First-principles data

1. NaHCl2 (space group Pnnm), +4.5% uniaxial strain along [010]: DD-PBE0 calculated smallest direct gap 8.763 eV
2. YSc4AlN6 (space group P3m1): HSE06 calculated band gap 1.07 eV
3. Mo₃Rh₄Co (space group Cmm2, orthorhombic): r2SCAN lattice constant a 5.388 Å, lattice constant b 7.563 Å, lattice constant c 5.503 Å, density 11.23 g/cm³, mean distance to the nearest neighbour 2.626 Å
4. VMo₂NbO₈ (space group P2/m, monoclinic), biaxially strained by +0.5% in the (100) plane: PET-MAD-S 1.6 (machine-learned potential) volume 10.9 Å³ per atom
5. C2ZnN2Se2 (space group C2/m), at 0.5 GPa: HSE06+D3(BJ) calculated band gap 2.11 eV
6. SnZrSe₂Te₂ (space group Cm, monoclinic), -3.6% (100) biaxial strain, out-of-plane dimension fixed: HSE06+D3(BJ) density of states within about 0.2 eV of the Fermi level 0.162 states/eV per atom
7. LaCuF₆ (space group R3̄, rhombohedral): PBEsol largest spin moment on one atom 1.085 μB
8. YGaSnSi (space group P4/mmm): SevenNet-l3i5 (machine-learned potential) elastic constant C44 5.45 GPa, Poisson's ratio (Hill average) 0.419, longitudinal speed of sound in a polycrystal 3.437 km/s, transverse speed of sound in a polycrystal 1.284 km/s, elastic Debye temperature 155.8 K
9. Cu₅Si (space group C2/m, monoclinic): r2SCAN volume 11.6 Å³ per atom
10. VMo5Si2 (space group P-4m2), on the lattice of VMo5Ge2: HSE06 density of states within about 0.2 eV of the Fermi level 0.392 states/eV per atom
11. Lu₂ZnNi₂ (space group Immm, orthorhombic): PBEsol density of states within about 0.2 eV of the Fermi level 0.584 states/eV per atom
12. CdCrSi₄O₁₀ (space group P4/ncc, tetragonal): SevenNet-0 (machine-learned potential) (remark: without LO-TO splitting) highest zone-center phonon frequency 1178 cm⁻¹